We ran optB88-vdW on the tetragonal Al$_2$SiTe(110) surface [I$\bar{4}$2d, tetragonal] (slab thickness = 10.5 Å) (remark: doubtful: it includes the strain energy of another functional's geometry) and found that its γ$_{surf}$ is 0.82 J m-2.
When orthorhombic KLiO$_4$Se [Imm2, orthorhombic] is calculated with r2SCAN, the electron band mass is 0.63 m_e.
We ran PBEsol on the hexagonal AgAl$_3$Ge$_2$Sc$_3$(10$\bar{1}$0) surface [P$\bar{6}$2m, hexagonal] (slab thickness = 11.7 Å) and found that its γ$_{surf}$ is 1.29 J m-2.
We ran HISS on the (101) surface of BaAl2Te4 [P4/nbm] (5.2 Å film) and found that its computed direct band gap is 3.147 eV.
We ran HSE06 on tetragonal Co$_5$Ir$_4$ [I4/mmm, tetragonal] (remark: doubtful: it includes the strain energy of another functional's geometry) and found that its ΔH$_f$ is 0.04 eV per atom.
We ran HSE06 on the hexagonal Co$_2$Sc(10$\bar{1}$0) surface [P6$_3$/mmc, hexagonal] (slab thickness = 4.1 Å) (remark: doubtful) and found that its DOS near E$_F$ (about ±0.2 eV) is 0.210 states/eV per atom.
We ran HSE06+D3(BJ) on a two-dimensional (2D) nanosheet of monoclinic Sb$_2$Te$_5$ [C2/m, monoclinic] (thickness of 2 layers) and found that its computed direct band gap is 1.100 eV.
We ran HSE06 on a neutral Sc-site vacancy in tetragonal In$_8$NiSc$_2$ [P4/mmm, tetragonal] (33-atom host supercell, chemical potentials taken from the elemental phases) (remark: doubtful: it includes the strain energy of another functional's geometry) and found that its formation energy is 1.50 eV.